Calculated properties

Calculations on an isolated sheet of SnHfS<sub>2</sub>Se<sub>2</sub> (+1.6% equibiaxial in-plane strain) with PW91 yield a theoretical band gap of 0.0 eV. Calculations on Cd<sub>3</sub>MgS<sub>2</sub>Se<sub>2</sub> (space group Cm) (-3% biaxial strain parallel to (001)) with HSE06@PBE yield a theoretical band gap of 1.9 eV. With HSE06@PBE, we obtain for AlGa<sub>3</sub>P<sub>2</sub>As<sub>2</sub> (space group Amm2) (+2.4% strain along the [010] axis, no transverse cell relaxation) a theoretical band gap of 1.5 eV. With HSE06, we obtain for ZrHfGe<sub>2</sub>O<sub>8</sub> (space group I-4m2) a theoretical band gap of 6.2 eV.